With r2SCAN+rVV10, we obtain for GaP(110) on BeS(110) a work of separation of 0.303 J m⁻², a shortest nearest-neighbour distance across the interface of 2.19 Å and an interfacial dipole energy of 0.170 eV.

Calculations on SiO2(101) (P41212) on HfS2(0001) with r2SCAN+rVV10 yield a work of separation of 0.741 J m⁻², a shortest nearest-neighbour distance across the interface of 1.86 Å and an interfacial dipole energy of 0.361 eV.